Simulation summary

[GGA-PBEsol] Ni2AuSn4 in R-3m, rhombohedral, (10-11) facet, 3.6 Å thick film: work function Φ = 4.3 eV
[r2SCAN meta-GGA] TaAu, (101) film, ~8 Å slab cut parallel to {221} of the cubic parent structure, with Cu occupying the outermost Au sites: D(E) averaged from about 0.2 eV below to about 0.2 eV above EF = 0.581 states/eV per atom